Q: What does rev-vdW-DF2 give for PO adsorbed on Al/Rh-terminated RhAl(110)?
A: The q_Bader(ads) is -0.65 e, the adsorption-induced work function change at a coverage of one adsorbate per 1.01 nm² is 0.21 eV and the ω_max of the adsorbate (harmonic) is 828 cm^-1.